{"compound": "the reaction Pt(CH3C(O)CHC(CH2)O)(acac)* → Pt(acac)* + CH3C(O)CHC(CH2)O* on Pt(111)", "system": "acac: acetylacetonate", "method": "harmonic transition-state theory on optB88-vdW//rev-vdW-DF2", "remark": "the same calculation in rev-vdW-DF2 missed its lab check on barriers; DFT didn't follow the whole path; the saddle is mainly another motion than the bond's breaking", "log10(k_1/s⁻¹), forward step, T = 200 °C": 4.1, "log10(k_1/s⁻¹), forward step, T = 300 °C": 6.1, "log10(k_1/s⁻¹), forward step, T = 400 °C": 7.5, "log10 of the reverse rate constant in s⁻¹ at 300 °C, per site at unit coverages": 7.9}
{"compound": "HCOOH* → HCOO* + H* on Rh(111) already carrying 3.0 × 10¹⁴ PF3/cm²", "system": "1.01 nm² surface supercell", "method": "rev-vdW-DF2", "remark": "not checked against measurements", "energy change of the surface reaction, each species adsorbed on its own [eV]": -0.59}
{"compound": "Ru", "space_group": "P63/mmc", "system": "ordered alloy with Nb on 1 of 16 Ru sites, neutral Ru15Nb supercell, space group P-6m2, uniaxial tension along [0001], all other stress components relaxed", "method": "r2SCAN meta-GGA", "stored elastic energy at 1% elongation [meV per atom]": 2.2, "stored elastic energy at 2.5% elongation [meV per atom]": 14.0, "stored elastic energy at 5% elongation [meV per atom]": 53.2, "stored elastic energy at 7.5% elongation [meV per atom]": 112.9, "stored elastic energy at 8.8% elongation [meV per atom]": 149.0, "stored elastic energy at 10% elongation [meV per atom]": 188.1}
{"compound": "a-SiO2 terminated by OH at an areal density of 4.1 nm⁻²", "system": "band of the rock of CH3 bonded to C (mixed with the rock of CH2 bonded to C and O; the highest in wavenumber of 3 such; one mode per cell) at the reacting site after the step O-H* + SiMe3(OEt) → O-SiMe2(OEt)* + CH4, 1.5 nm² supercell", "method": "rev-vdW-DF2", "remark": "not checked against measurements; one small patch, and a learned potential made the glass; the product may have lower forms", "IR intensity per cell with the field normal to the surface [km/mol]": 6.7}
{"compound": "hydroxylated monoclinic ZrO2 (-111) facet with 4.5 μ-OH groups per nm²", "system": "C atom (bonded to 3 F and C) of intact adsorbed CF3COOH, coverage 0.75 × 10¹⁴ cm⁻²", "method": "HSE06 ΔSCF on r2SCAN+rVV10 geometries", "remark": "its lab check passed, but had no case like this; at best metastable, as a reacted form is lower; a bond of the surface opens", "C 1s core-level binding energy (CLBE, from the surface's pre-adsorption vacuum level, aligned to one measured peak) [eV]": 297.03}
{"compound": "gas-phase formation of SiH3Cl and BH2CH3 from SiH2ClCH3 and BH3 via ligand exchange", "method": "transition-state theory with Eckart tunneling on r2SCAN-D4//ωB97X-D3(BJ)", "remark": "not checked against measurements", "log10 of the high-pressure-limit rate constant (cm³ molecule⁻¹ s⁻¹) at 100 °C": -19.7, "log10 of the high-pressure-limit rate constant (cm³ molecule⁻¹ s⁻¹) at 200 °C": -18.5, "log10 of the high-pressure-limit rate constant (cm³ molecule⁻¹ s⁻¹) at 300 °C": -17.7, "log10 of the high-pressure-limit rate constant (cm³ molecule⁻¹ s⁻¹) at 400 °C": -17.1}
{"compound": "ordered GeSe0.75S0.25", "space_group": "P-1", "system": "In(Ge) defect, ordered alloy, 2i site coordinated by 1 S and 2 Se, mean distance 2.53 Å", "method": "r2SCAN+rVV10 with HSE06 band edges", "remark": "such peaks were too low in GaN; this method missed its lab check on levels", "emission peak energy for radiative electron capture in charge state 0 [eV]": 0.74}
{"compound": "reaction WCl6(g) + (CH3)3CNH2(g) → W(s) + CH3CCH(g) + HCN(g) + 6 HCl(g)", "method": "CCSD(T) with measured sublimation enthalpies", "reaction enthalpy ΔH at T = 298 K [eV]": 4.42}
{"compound": "Ag_6/TiO2(110) (rutile, clean surface)", "system": "no reaction with the surface", "method": "HSE06+D3(BJ)//r2SCAN+rVV10", "remark": "the same calculation in r2SCAN+rVV10 missed its lab check; the program warned about an electronic state; depends on the slab's thickness", "relative energy of the upright or heaped isomer with respect to the flat-lying isomer [eV]": -0.32}
{"compound": "coherent periodic TiO2/GeO2 multilayer in the anatase structure with (001)-oriented layers", "system": "sublayers of 2 and 1 cation planes, respectively, stress-free C2/c structure", "method": "HSE06 on r2SCAN+rVV10 geometries", "remark": "not checked against measurements", "computed band gap [eV]": 3.8}
{"compound": "alpha-Al2O3", "system": "C(Al)-Y(Al) complex, charge 0, spin 1/2, about C1 symmetry, nucleus: O with 1 C at 1.38 Å, 2 Al at 1.94 to 2.17 Å and 1 Y at 2.29 Å, 1.38 Å from the atom with the most spin", "method": "r2SCAN on HSE06 geometries", "e²qQ/h for ¹⁷O [MHz]": -9.20, "spin density integrated over the atom's Voronoi cell [electrons]": 0.071}
{"compound": "Zn2SnO4", "space_group": "P4122", "system": "Sr on Zn's site, on the 4c site with 4 O neighbours at a mean 1.99 Å", "method": "r2SCAN meta-GGA", "QTAIM charge of the Sr atom with the defect in the 0 charge state [e]": 1.60}